Computed values

H6 Ni1 Pt1 (space group No. 148) by mBEEF -> ΔE_f 0.16 eV atom⁻¹
Li1 Rb1 Te1 (space group No. 129) by PET-OMat-S (machine-learned potential) -> lowest zone-center optical phonon frequency (negative if imaginary) 57.11 1/cm, orientation-averaged phonon thermal conductivity at room temperature 1.545 W m⁻¹ K⁻¹, phonon thermal conductivity κ_ph in the plane normal to c at room temperature 1.882 W m⁻¹ K⁻¹, lattice thermal conductivity in the c direction at room temperature 0.873 W m⁻¹ K⁻¹, directionally averaged lattice thermal conductivity at room temperature without isotope scattering 1.576 W m⁻¹ K⁻¹
K1 La1 S1 Te1 (space group No. 160) by r2SCAN -> V/N 33.9 Å³/atom
Cu2B2STe3 (space group C2) by HSE06 -> calculated electronic band gap 1.67 eV